Simulation summary

Crystal & Space group & System & Theory & Remark & Result \\
\hline
rhombohedral Pt$_3$O$_8$ & R$\bar{3}$ & biaxially strained by +2% in the (0001) plane & LDA & - & N(E) within ~0.4 eV of E$_F$ 0.640 states/eV per atom; strain energy 8.240 meV per atom; average in-plane normal stress (+ tensile, − compressive) 5.658 GPa \\
Hg4SSeTe2 & I-4 & - & MACE-MPA-0 (machine-learned potential) & - & frequency of the lowest Γ-point optical mode (negative values denote imaginary frequencies) 19.88 cm^-1 \\
rhombohedral YZr$_2$Rh$_4$Zn & R$\bar{3}$m & - & r2SCAN & - & atomic volume 17.1 A^3/atom \\
tetragonal CdHgSe$_2$ & P$\bar{4}$m2 & - & HSE06 & - & computed band gap 0.68 eV \\
LuGaAl2O6 & P4/mmm & - & rev-vdW-DF2 & - & formation energy per atom -2.55 eV per atom \\
tetragonal Ba$_4$Bi$_2$S & I4/mmm & at 1.5 GPa & PBE0 & - & computed smallest valence-to-conduction band gap at the same k-point 1.617 eV \\
orthorhombic Ti$_2$Br$_5$Cl & Amm2 & - & SOGGA & doubtful: it includes the strain energy of another functional's geometry & formation energy per atom -1.45 eV per atom \\
Cu₃K₂RbSb₂ & R3̄m & - & HSE06 & - & elastic stiffness constant C$_{33}$ 36.36 GPa; elastic stiffness constant C$_{44}$ 14.51 GPa; polycrystalline Poisson's ratio ν (Hill average) 0.277; longitudinal wave velocity of the polycrystalline aggregate 2.857 km s⁻¹; polycrystalline transverse sound velocity 1.586 km s⁻¹; θ$_D$ from elastic constants 169.4 K \\
cubic Pt$_6$GaSn & Fm$\bar{3}$m & at 9 GPa & MS2 & - & computed band gap 0.00 eV \\
monoclinic C$_7$F$_5$N & Pc & - & rSCAN & doubtful: it includes the strain energy of another functional's geometry & formation energy per atom -0.53 eV per atom \\
hexagonal Nb$_2$Fe$_3$Co & P6$_3$/mmc & - & MACE-MPA-0 (machine-learned potential) & - & atomic volume 13.2 A^3/atom \\
LaPdSb & P63/mmc & - & r²SCAN+SOC & doubtful: it includes the strain energy of another functional's geometry & formation energy per atom -1.26 eV per atom \\
rhombohedral MgCN$_2$ & R$\bar{3}$m & biaxially strained by -0.5% in the (11$\bar{2}$0) plane & MACE-MPA-0 (machine-learned potential) & - & strain energy 0.479 meV per atom; average in-plane normal stress (+ tensile, − compressive) -1.334 GPa \\
rhombohedral LaYAsSb & R3m & - & MACE-MPA-0 (machine-learned potential) & - & elastic stiffness constant C$_{44}$ 49.94 GPa; polycrystalline Poisson's ratio ν (Hill average) 0.242; longitudinal wave velocity of the polycrystalline aggregate 4.309 km s⁻¹; polycrystalline transverse sound velocity 2.512 km s⁻¹; θ$_D$ from elastic constants 267.6 K \\
Sc3Rh2Ag3 & P-62m & on the lattice of Sc3Co2Ag3 & SevenNet-l3i5 (machine-learned potential) & - & G$_H$ 30.35 GPa; Young's modulus (Voigt–Reuss–Hill average) 84.58 GPa; elastic stiffness constant C$_{11}$ 196.3 GPa; elastic stiffness constant C$_{12}$ 127.5 GPa; elastic stiffness constant C$_{13}$ 104.2 GPa; elastic stiffness constant C$_{33}$ 148.8 GPa \\
rhombohedral BiFeO3 & R3c & +3.6% shear strain between [1-100] and [11-20] & PBEsol+DMFT & - & maximum dynamically screened moment of a d shell in the paramagnetic state 4.686 μB; largest instantaneous d-electron local moment 4.714 μB \\
tetragonal Ag$_2$AlGaSe$_4$ & I$\bar{4}$ & (001) in-plane biaxial strain of +1.6%, no out-of-plane cell relaxation & r2SCAN & - & mean NN distance 2.489 angstrom; smallest first-neighbour distance of gallium 2.441 angstrom; maximum first-shell bond length around gallium 2.441 angstrom \\
trigonal Rh$_2$In$_2$Sn & P$\bar{3}$m1 & - & r²SCAN+SOC & - & N(E) within ~0.2 eV of E$_F$ 0.414 states/eV per atom \\
monoclinic Bi$_2$S$_3$ & P2$_1$/m & - & PBEsol & - & strong-absorption edge at α = 10 × 10⁴ cm⁻¹ 1.804 eV; R at 589 nm 45.08 %; 589 nm refractive index 4.945; Im(ñ) at 589 nm 0.823; 193 nm refractive index 1.003; Im(ñ) at 193 nm 1.606 \\
tetragonal Ca$_2$TlGaN$_2$ & P4mm & - & SCAN & - & atomic volume 17.3 A^3/atom \\
monoclinic Ni$_3$Ag$_2$Cu$_2$ & C2/m & - & PBEsol+DMFT & - & maximum dynamically screened moment of a d shell in the paramagnetic state 0.324 μB; largest instantaneous d-electron local moment 0.995 μB; QP mass enhancement 2.186 \\
tetragonal MnZn$_2$ & P4/mmm & - & r2SCAN & not the ground state; doubtful & atomic volume 17.4 A^3/atom \\
tetragonal Li$_2$TlAsS$_4$ & I$\bar{4}$2m & biaxially strained by +1.5% in the (100) plane & HSE06+BSE & - & median optical transition energy E$_{med}$ 5.495 eV \\
tetragonal V$_6$AlGa & P$\bar{4}$m2 & biaxially strained by -1% in the (001) plane & PBEsol & - & out-of-plane strain normal to (001) 2.131 % \\
rhombohedral Sr$_3$Sc$_4$O$_9$ & R3 & - & PBEsol & - & atomic volume 13.6 A^3/atom \\
cubic BaHfPb$_2$O$_6$ & F$\bar{4}$3m & - & DD-RSH-CAM & - & strong-absorption edge at α = 10 × 10⁴ cm⁻¹ 5.736 eV; R at 589 nm 13.12 %; 589 nm refractive index 2.135; Im(ñ) at 589 nm 0.000; 193 nm refractive index 2.850; Im(ñ) at 193 nm 1.026 \\
C4H4I2HgN2 & C2/c & - & MACE-MPA-0 (machine-learned potential) & doubtful: it includes the strain energy of another functional's geometry & formation energy per atom -0.07 eV per atom \\
C6H3Cl3 & C2/c & -2.4% biaxial strain in the (001) plane & PBEsol+D3(BJ) & - & conduction-band effective mass 4.96 m₀ \\
rhombohedral CaPbF$_6$ & R$\bar{3}$ & - & PET-MAD-S 1.6+D3(BJ) (machine-learned potential) & - & frequency of the lowest Γ-point optical mode (negative values denote imaginary frequencies) 67.05 cm^-1 \\
Hf2MoMn3 & R-3m & - & optB86b-vdW & - & net spin moment 0.42 μB per atom \\
LaRuMnSi2 & C2 & - & HSE06 & doubtful: it includes the strain energy of another functional's geometry & formation energy per atom -0.75 eV per atom \\
tetragonal BaScTe$_2$F & P4/mmm & - & HSEsol & - & computed band gap 0.87 eV \\